First-principles data

Calculations on LaRuB4 (Cmmm) with r²SCAN yield a density of 7.03 g/cm3, a decomposition energy (negative if stable) of 96 meV atom⁻¹, an energy of cohesion of 6.35 eV per atom and an electronic DOS g(E$_F$) of 0.13 per eV per atom.
With r2SCAN+rVV10, we obtain for Ba$_4$BeHgAs$_4$ (C2/m) a density of 5.10 g/cm3, a decomposition energy (negative if stable) of 62 meV atom⁻¹ and an energy of cohesion of 3.62 eV per atom.
Calculations on (C$_4$H$_4$N$_2$)(C$_2$Cl$_2$) (Pmmm) with r2SCAN+D4 yield a density of 0.86 g/cm3.
With GGA-PBE, we obtain for CaIr$_2$Si$_2$ (I4/mmm) a density of 9.43 g/cm3, a decomposition energy (negative if stable) of -109 meV atom⁻¹, an energy of cohesion of 6.07 eV per atom and an electronic DOS g(E$_F$) of 0.28 per eV per atom.